At the r²SCAN level, Cs3Ac(AsO4)2 in P-3m1 shows an energy separation between the two highest valence bands of 0.00 eV.
At the r²SCAN+rVV10 level, Cs2PdCl2F2 in Cmmm shows an energy separation between the two highest valence bands of 0.14 eV.
At the r²SCAN level, RbReO3S in P21/c shows an energy separation between the two highest valence bands of 0.00 eV.
According to r²SCAN, Na2PtO3 in No. 70 has an energy separation between the two highest valence bands of 0.05 eV.
At the r²SCAN level, InTaO4 in Pnc2 shows an energy separation between the two highest valence bands of 0.14 eV.
At the r²SCAN level, Ba3SrSi8O8N8 in No. 1 shows an energy separation between the two highest valence bands of 0.14 eV.
According to r²SCAN, yavapaiite-type BaSn(PO4)2 has an energy separation between the two highest valence bands of 0.06 eV.
At the r²SCAN level, Nb2Co2GaSb in No. 122 shows an energy separation between the two highest valence bands of 0.00 eV.
At the r²SCAN level, Ca3Ir(CN)3 in P63/m shows an energy separation between the two highest valence bands of 0.00 eV.
At the r²SCAN level, Bi3O4Cl in No. 15 shows an energy separation between the two highest valence bands of 0.31 eV.
According to r²SCAN, Y2PdO4 in Pbca has an energy separation between the two highest valence bands of 0.00 eV.
According to r²SCAN+rVV10, C12H12B2F4N4O in No. 4 has an energy separation between the two highest valence bands of 0.00 eV.
At the r²SCAN+rVV10 level, Cs3NdDy2Te6 in C2/m shows an energy separation between the two highest valence bands of 0.00 eV.
At the r²SCAN level, NaLi2Ba3H9 in P-3m1 shows an energy separation between the two highest valence bands of 1.04 eV.
At the r²SCAN level, La4N2Se2S in C2/m shows an energy separation between the two highest valence bands of 0.52 eV.
At the r²SCAN+rVV10 level, C6H12O2N2 in No. 2 shows an energy separation between the two highest valence bands of 0.06 eV.